First-principles data

the ligand redistribution VCl4(g) + SiH2Cl2(g) → VHCl3(g) + SiHCl3(g) was studied in transition-state theory with Eckart tunneling on PW6B95-D3(BJ)//ωB97X-D3(BJ) (remark: not checked against measurements), where its log10 of the high-pressure-limit rate constant (cm³ molecule⁻¹ s⁻¹) at 100 °C equals -27.3, its log10 of the high-pressure-limit rate constant (cm³ molecule⁻¹ s⁻¹) at 200 °C equals -24.6, its log10 of the high-pressure-limit rate constant (cm³ molecule⁻¹ s⁻¹) at 300 °C equals -22.8 and its log10 of the high-pressure-limit rate constant (cm³ molecule⁻¹ s⁻¹) at 400 °C equals -21.6.
Within rev-vdW-DF2, the band of the antisymmetric Si-C stretch of CH3 bonded to Si (mixed with the rock of CH3 bonded to Si; 2 modes per cell) at the reacting site before the step SiMe3* → SiMe2* + Me* (earlier: SiMe3(NMe2) dissociates at its bond to NMe2) on pristine Al(111) slab (in-plane cell area of 1.1 nm²) (remark: such values missed their lab check in r2SCAN+rVV10) is found to have an intensity-weighted mean harmonic frequency of 657 cm^-1.
the gas-phase insertion SiBr4 + SiF2 → SiBr3SiBrF2 was studied in ωB97M-V//ωB97X-D3(BJ), where its Eckart tunneling coefficient of the highest-lying transition state at 100 °C equals 1, its Eckart tunneling coefficient of the highest-lying transition state at 200 °C equals 1, its Eckart tunneling coefficient of the highest-lying transition state at 300 °C equals 1 and its Eckart tunneling coefficient of the highest-lying transition state at 400 °C equals 1.
Within RPBE on rescaled r2SCAN geometries, a freestanding 1.19-nm-thick (111)-oriented thin film of cubic gold (space group Fm-3m, No. 225) (slab of 5 atomic layers, ordered O adlayer (6.8 atoms/nm²) on the top surface, 300 K, transport along [10-1]) (remark: not checked against measurements; partly reconstructed from the ideal cut) is found to have a ballistic conductance divided by width (G$_b$/W) of 8.78 G₀/nm, a ballistic conductance per unit area of 0.561 ×10¹⁵ S/m², a ballistic G/A as a fraction of the bulk value of 0.643, a bulk-normalized conductivity (CRTA, same τ as bulk) of 0.497 and a ballistic conductance relative to the clean film along the same crystal direction of 0.620.
an O vacancy with 2 N in place of 2 O beside it near the interface of orthorhombic HfO2(100) on amorphous SiO2 (0.3 Å from interface 1, on the orthorhombic HfO$_2$ side) was studied in HSE (remark: one site in one model; the defect moves or rebonds away from this site), where its net magnetic moment (spin only) in charge state 0 equals 0.00 μB.
An O atom (bonded to 2 In and 2 Zn; 3.54 Å from the defect) at an O vacancy with one H 2.0 Å away (charge -1; as H on metal; the missing O was bonded to 1 In and 3 Zn; the metals nearest to the vacant site are In at 1.6 Å, Zn at 1.9 Å, Zn at 2.1 Å, Zn at 2.6 Å and Zn at 3.3 Å) in amorphous In-Zn-O with In:Zn = 1:1 was studied in r²SCAN (remark: such values missed their lab check; a learned potential made the glass; it may ionize in a larger cell; metals trap two of the electrons, and in HSE06 such forms are almost never as stable as charge +1; the sign means little, as η is near 1), where its ¹⁷O quadrupole coupling C_Q (eQV_zz/h) equals 1.71 MHz and its electric-field-gradient (EFG) asymmetry η equals 0.93.
Within r2SCAN+rVV10, a C atom (bonded to 3 H and C; one of 3 alike) of intact adsorbed tBuCOOH on ZrO$_2$(-111) (monoclinic, hydroxylated, bridging OH at 4.5 nm⁻²) (θ = 0.75 nm⁻²) (remark: at best metastable, as a reacted form is lower) is found to have a r(C-H) of 1.09 angstrom, a d_C-C of 1.54 angstrom and a vertical position with respect to the top non-H surface atom prior to adsorption of 4.1 angstrom.
the surface reaction Si$_3$H$_8$(ads) → SiH$_3$SiH$_2$SiH$_2$(ads) + H(ads) on Ni/Si-terminated NiSi(111) initially covered with PF$_3$ at 2.6 per nm² (in-plane cell area 1.16 nm²) was studied in r2SCAN+rVV10//rev-vdW-DF2 (remark: the same calculation in rev-vdW-DF2 missed its lab check on clean surfaces' barriers; an adsorbed state may be short-lived), where its activation energy from the adsorbed reactant equals 0.18 eV.
Within r2SCAN+rVV10//rev-vdW-DF2, solid Ba(C5Me5)2(C4H13N3) (C4H13N3 has SMILES NCCNCCN) (molecular crystal, space group C2/c, 4 formula units per primitive cell, an ordered model of a disordered crystal) (remark: the same calculation in rev-vdW-DF2 missed its lab check on differences between like compounds) is found to have a molar enthalpy of sublimation at T = 298 K of 181.1 kJ mol⁻¹.
The reaction Nb-O + H2S → Nb-SH + H-O of one molecule with one Nb-O bond in amorphous Nb2O5 (at one 2.01 Å bond picked as typical, with the attacked Nb bonded to 5 O, and the leaving O to 2 Nb at an angle of 141° to the bond) was studied in r2SCAN on r2SCAN+rVV10 geometries (remark: not checked against measurements; a learned potential made the glass; other bonds change too; the search is unsure in glasses with a metal), where its energy of the pre-reaction complex relative to the gas-phase molecule and the bare glass equals 0.36 eV.
Within HSE, a Fe$_{\mathrm{Ga}}$ center in β-gallium sesquioxide (space group C2/m, No. 12) (charge -1, spin 2, on the Ga site with 6 O at a mean 2.00 Å, about Cs symmetry, nucleus: Ga with 6 O at 1.89 to 2.11 Å, 3.04 Å from the atom with the most spin, mean of 2 alike) (remark: rough, as it's sensitive to the k-mesh; the isotropic part lacks core polarization) is found to have a gallium-69 hyperfine parameter along the principal axis of weakest coupling of -6.71 MHz, a ⁶⁹Ga principal hyperfine coupling constant (second largest in magnitude) of -8.35 MHz and a largest-magnitude principal value of the ⁶⁹Ga hyperfine tensor of -8.53 MHz.
An O atom (bonded to 2 In and 2 Zn at 1.98 to 2.24 Å) in amorphous In-Zn-O with In:Zn = 1:2 (pristine, quenched model 7) was studied in r2SCAN with semicore states (remark: such values missed their lab check; a learned potential made the glass), where its ¹⁷O quadrupole coupling C_Q (eQV_zz/h) equals -3.01 MHz.
Within r²SCAN, a Pt$_{\mathrm{C}}$ center in cubic diamond (carbon) (minimum-energy configuration at every charge state) (remark: the spin is unsure) is found to have a defect relaxation volume for q = 0 of 14.7 Å³, a lower bound over defect orientations of the formation energy change per unit tensile biaxial strain in the (001) plane, defect charge 0 of -884 meV/%, a biaxial strain coefficient of the defect formation energy ((001) plane, tensile positive), highest value over all orientations, charge state 0 of -666 meV/%, a lowest slope of formation energy vs. tensile strain among defect orientations, uniaxial stress along [110], charge 0 of -605 meV/% and a dE_f/dε for uniaxial stress ∥ [110] (ε > 0 in tension, q = 0, max. over orientations) of -268 meV/%.
Within r²SCAN, oxygen trapped by the vanadium vacancy in cubic vanadium(IV) carbide (space group Fm-3m, No. 225) (O coordinated to 5 V, host C in off-lattice positions, vacancy formation energy included, O referenced to O$_2$ gas and removed V to elemental V) (remark: not checked against measurements; run without spin, though r2SCAN would give the crystal moments) is found to have a dissolution energy neglecting zero-point vibrations of 1.06 eV and a heat of solution with zero-point correction of 1.08 eV.
The recoil ejection of SiF2 from the surface of initially bare β-Si3N4(10-10), then modified (added HF: 6.8 per nm²) (SiF$_2$ recoiling as a unit along the outward normal, bound to the surface by 2 Si–N bonds, its Si initially 2.26 Å below the uppermost atom, 1.32 nm² supercell at 0 K) was studied in HSE06 on r2SCAN geometries (remark: not checked against measurements), where its unrelaxed binding energy of SiF$_2$ (cost of removal as a neutral unit, all atoms fixed) equals 8.08 eV.
the surface reaction PH(ads) → H(ads) + P(ads) on Al-terminated Ni$_2$Al$_3$(10-11) was studied in r2SCAN+rVV10//rev-vdW-DF2 (remark: the same calculation in rev-vdW-DF2 missed its lab check), where its activation energy from the adsorbed reactant equals 0.30 eV.